compound & case & method & remark & quadrupole coupling constant C_Q of ¹¹⁵In [MHz] & asymmetry parameter of the nuclear quadrupole interaction \\
\hline
amorphous-phase InGaZnO4 & In atom (neighbours O at 2.08, 2.22, 2.23 and 2.36 Å; H at 1.72 Å; nearest metal Zn at 2.93 Å; 1.72 Å from the defect) at an O vacancy holding two H (charge 0; as two H on metals; the missing O was bonded to 1 In and 2 Ga; nearest metals Ga at 2.0 Å, Ga at 2.0 Å, In at 2.4 Å, Zn at 2.9 Å and Zn at 3.0 Å) & r2SCAN meta-GGA & such values missed their lab check, which had only other elements; a learned potential made the glass & -430 & 0.28 \\